Computed values

We ran r2SCAN on Re interstitial in a-Ni$_{55}$W$_{45}$ (largest-void insertion with ionic relaxation, mean of the per-site values) (remark: a learned potential made the glass) and found that its Bader charge of Re (at rest) is -0.31 e, its Bader volume of Re (at rest) is 16.5 Å³, its magnetic moment of Re (at rest) is 0 μB and its distance from Re to its nearest atom (at rest) is 2.50 Å.